Calculated properties

Task: estimate the SCAN result for GaIn2AlN4 (P4/mmm, no. 123) (on the lattice of ScIn2AlN4).
Answer: computed band gap E_g 0.00 eV

Task: estimate the DFT (LDA) result for C6H2Cl2O4 (P21/c, no. 14).
Answer: computed band gap E_g 0.85 eV

Task: estimate the hybrid DFT (HSE06) result for InB3As4 (Cm, no. 8).
Answer: computed band gap E_g 0.00 eV

Q: What does hybrid DFT (HSE06) give for Ag2SnSe3 (Cmc21)?
A: The computed band gap E_g is 0.57 eV.
Experimentally, Ag2SnSe3 (phase not stated) has a band gap of 0.81 eV (293 K, photoelectric measurements).

Task: estimate the hybrid DFT (HSE06) result for Ca3Ag2Zn2P4 (P-3m1, no. 164).
Answer: computed band gap E_g 0.00 eV

Task: estimate the hybrid DFT (HSE06) result for Cu2SO3 (P21/c).
Answer: computed band gap E_g 3.38 eV

Task: estimate the hybrid DFT (HSE06) result for InAl3P4 (Amm2, no. 38) (-2% biaxial strain in the (100) plane).
Answer: computed band gap E_g 2.12 eV

Q: What does DFT (r2SCAN) give for TaNi6Ge (P4/mmm, no. 123)?
A: The computed band gap E_g is 0.00 eV.

Q: What does hybrid DFT (HSE06) give for SiAl2C (R-3m, no. 166)?
A: The computed band gap E_g is 0.00 eV.

Q: What does vdW-DF3-opt2 give for Ti2SiGe (Pmc21)?
A: The computed band gap E_g is 0.00 eV.

Q: What does r2SCAN+D3(BJ) give for Al2InGaSe2S2 (P1, no. 1)?
A: The computed band gap E_g is 1.93 eV.

Q: What does DFT-PBEsol give for SrAg4Zn (P-6m2, no. 187) (+1% biaxial strain in the (0001) plane)?
A: The computed band gap E_g is 0.00 eV.